Task: estimate the r2SCAN+SOC result for cubic SrCaAu2 [Fm-3m].
Answer: DOS within ~0.2 eV of EF 0.646 states/eV per atom and average vF 6.081 10⁵ m/s